Within PBEsol+D3(BJ), ordered CaS0.25Se0.75 in Cmmm (remark: doubtful: it includes the strain energy of another functional's geometry) is found to have a formation energy of -2.1 eV per atom.